{"compound": "KNa3Mg4(BO3)4", "space_group": "R3, #146", "method": "r²SCAN", "calculated least direct gap [eV]": 5.33}
{"compound": "K2Sr2Pt", "space_group": "P-3m1, #164", "method": "r²SCAN", "net magnetic moment [μB/atom]": 0.00}
{"compound": "Na2AuSb", "space_group": "P63/mmc, #194", "method": "HSE06 with spin-orbit coupling", "band gap by HSE06 with spin-orbit coupling [eV]": 0.19, "topological band gap by HSE06 [eV]": 0.19}
{"compound": "NaSH (sodium sulfhydrate)", "space_group": "R3m, #160", "method": "r²SCAN+rVV10, averaged at 300 K", "mean hole mass [mₑ]": 1.33}
{"compound": "CaSnH", "space_group": "P4/nmm, #129", "method": "linear response in PBEsol", "electron-phonon coupling λ": 0.40}
{"compound": "MgSbSe2I", "space_group": "C2/m, #12", "method": "DD-r²SCANH with spin-orbit coupling", "calculated band gap [eV]": 2.04}
{"compound": "Na2SnO3 (disodium tin trioxide)", "space_group": "C2/m, #12", "method": "r²SCAN", "density [g/cm³]": 4.90, "cohesive energy [eV/atom]": 4.25}
{"compound": "Sr2NiZrO6", "space_group": "R-3, #148", "method": "r²SCAN, of the electrons alone, at long wavelengths", "refractive index": 2.660, "birefringence": 0.002}
{"compound": "NaCu3Te2", "space_group": "C2/m, #12", "method": "HSE06 with spin-orbit coupling", "excess of the least direct gap over the band gap by HSE06 with spin-orbit coupling [eV]": 0.03, "narrowing of HSE06's band gap by spin-orbit coupling [eV]": 0.06}
{"compound": "CsInSCl2", "space_group": "Pnma", "method": "r²SCAN+rVV10", "net magnetic moment [μB/atom]": 0.00}
{"compound": "BaB2S4", "space_group": "Cccm, #66", "system": "temperature: 300", "method": "Boltzmann equation in PET-MAD, on a structure that the potential relaxed and DFT didn't", "mean lattice thermal conductivity at 300 K by the Boltzmann equation in a learned potential [W/(m K)]": 7.25, "lattice thermal conductivity in its best direction at 300 K by the Boltzmann equation in a learned potential [W/(m K)]": 16.04, "lattice thermal conductivity in its worst direction at 300 K by the Boltzmann equation in a learned potential [W/(m K)]": 2.72, "ratio of the best direction's lattice thermal conductivity to the worst's at 300 K by the Boltzmann equation in a learned potential": 5.90, "mean lattice thermal conductivity with one isotope of each element at 300 K by the Boltzmann equation in a learned potential [W/(m K)]": 7.50, "mean width of the phonons, as a share of their frequency, at 300 K by the Boltzmann equation in a learned potential [%]": 1.6}
{"compound": "BaCuP", "space_group": "P63/mmc, #194", "method": "r²SCAN+rVV10", "field gradient Vzz at Cu [10²¹ V/m²]": 12.58, "asymmetry η of the gradient at Cu": 0.00, "quadrupole resonance frequency of ⁶³Cu [MHz]": 33.46, "quadrupole coupling of ⁶³Cu [MHz]": 66.92}